DFT results

| Formula | Symmetry | Method | Mean Bader charge on yttrium atoms [e] | Mean Bader charge on rhodium atoms [e] | Mean Bader charge on indium atoms [e] | Mean Bader charge on germanium atoms [e] |
|---|---|---|---|---|---|---|
| Y$_4$Rh$_2$InGe$_4$ | C2/m | DFT (r2SCAN) | 1.62 | -0.99 | -0.65 | -0.96 |